Calculated properties

We ran LDA on InSn₄ (Ccce) and found that its volume is 26.9 Å³ per atom.